Simulation summary

r2SCAN+U gives BaAg2PuCl8 (P-1) a d_NN(Ag–Cl) of 2.47 Å, a d_NN(Pu–Cl) of 2.60 Å and a d_NN(Ba–Cl) of 3.06 Å. r²SCAN gives PbTa3S6 (P63/mcm) a small-sphere absorption in water over the 400–700 nm range of 8.7 μm²/μm³ and a small-sphere absorption in water over the 700–1350 nm range of 1.3 μm²/μm³. r²SCAN predicts that GaRhNiCa₂ (Imm2, orthorhombic) has a reflectivity at 450 nm of 50 %, a reflectivity at 550 nm of 51 %, a reflectivity at 633 nm of 50 % and a reflectivity at 650 nm of 50 %. r²SCAN gives Ba2PdPtO6 (P-3m1) an in-plane (ab) electron effective mass of 1.9 m0 and an electron mass parallel to the c-axis of 2.1 m0. r2SCAN+rVV10 gives C₁₀H₈O₃ (P1̄, triclinic) a bulk/shear modulus ratio of 2.55, a longitudinal elastic wave velocity (v_l) of 3.73 km s⁻¹, a shear wave velocity of 1.89 km s⁻¹, a Debye sound velocity v_D of 2.12 km s⁻¹, a Debye temperature θ_D of 304 K and a glass limit of κ_lat of 0.97 W/(m K). r²SCAN predicts that Ru₂Ca₂BP₂ (C2/m, monoclinic) has a Ca-site V_zz of 1.52 ×10²¹ V/m², a η_Q(Ca) of 0.25, a magnitude of e²qQ/h at the Ca site of 1.50 MHz, a max. NQR freq. (Ca) of 0.320 MHz, a Ru-site V_zz of 4.66 ×10²¹ V/m² and a η_Q(Ru) of 0.09. r²SCAN predicts that AuCuZr₄ (P4/mmm, tetragonal) has a Zr 4d projected DOS at the Fermi level (states/eV per Zr atom) of 0.60, a Cu 3d projected DOS at the Fermi level (states/eV per Cu atom) of 0.12 and an Au 5d projected DOS at the Fermi level (states/eV per Au atom) of 0.051. r²SCAN gives ZnY₅S₄ (I4/m, tetragonal) a mean atoms-in-molecules (AIM) basin volume for Y of 15.7 Å3, a mean atoms-in-molecules (AIM) basin volume for Zn of 30.9 Å3 and a mean atoms-in-molecules (AIM) basin volume for S of 27.4 Å3. r²SCAN gives Bi₂PdMg₈ (C2/m, monoclinic) an average QTAIM charge of Mg of 1.13 e, an average QTAIM charge of Pd of -4.25 e and an average QTAIM charge of Bi of -2.38 e. r²SCAN predicts that Ir₅NiCr₆ (Immm, orthorhombic) has a volume per atom of 13.3 Å3/atom. r2SCAN+U predicts that Na₃NiSiO₇C (P2₁/m, monoclinic) has a Ni-site V_zz of 2.41 ×10²¹ V/m², a η_Q(Ni) of 0.78, a magnitude of e²qQ/h at the Ni site of 9.42 MHz, a max. NQR freq. (Ni) of 5.16 MHz, a Si-site V_zz of -2.07 ×10²¹ V/m² and a η_Q(Si) of 0.03. r²SCAN predicts that Pt3Au (Pm-3m) has a real relative permittivity (n² − k²) at 633 nm of -18 and a dielectric loss factor ε″ at 633 nm wavelength of 20.